Calculated properties

When Nb3V3As2 in R32, No. 155 is calculated with SevenNet-l3i5 (machine-learned potential), the lowest zone-center optical phonon frequency (negative if imaginary) is 126.5 cm^-1.